DFT results

hybrid DFT (HSE06) gives TmNi2P2 in I4/mmm, tetragonal a theoretical band gap of 0.00 eV.
HSE03 predicts that Ag4Al3 (100) in Immm, orthorhombic (7.6 Å film) has a theoretical band gap of 0.00 eV.
hybrid DFT (HSE06) predicts that MgCdZn2Se4 (010) in Cm, monoclinic (6.2 Å film) has a theoretical band gap of 2.88 eV.
revPBE0 predicts that K2PdHg2Cl8 in C2/m, monoclinic has a theoretical band gap of 4.26 eV.